| compound | space group | functional | absorption of a small sphere in water (400 to 700 nm) [μm²/μm³] | absorption of a small sphere in water (700 to 1350 nm) [μm²/μm³] |
|---|---|---|---|---|
| Sc4CoGe8 | #25 | r²SCAN | 13 | 5.8 |
| LaMg2CuAu4 | #166 | r²SCAN | 20 | 3.7 |